{"compound": "NaBaBi", "space_group": "P-62m", "method": "r2SCAN+rVV10", "EFG Vzz (Na) [×10²¹ V/m²]": -0.31, "asymmetry parameter of the electric field gradient at Na": 0.34, "absolute value of the nuclear quadrupole coupling constant of sodium [MHz]": 0.784, "maximum sodium nuclear quadrupole resonance (NQR) frequency [MHz]": 0.400, "EFG Vzz (Ba) [×10²¹ V/m²]": 8.76, "asymmetry parameter of the electric field gradient at Ba": 0.03}
{"compound": "LuOs2Si2", "space_group": "#139", "method": "r²SCAN", "EFG Vzz (Lu) [×10²¹ V/m²]": -22.1, "asymmetry parameter of the electric field gradient at Lu": 0.00, "absolute value of the nuclear quadrupole coupling constant of lutetium [MHz]": 1865, "maximum lutetium nuclear quadrupole resonance (NQR) frequency [MHz]": 400, "EFG Vzz (Si) [×10²¹ V/m²]": 1.08, "asymmetry parameter of the electric field gradient at Si": 0.00}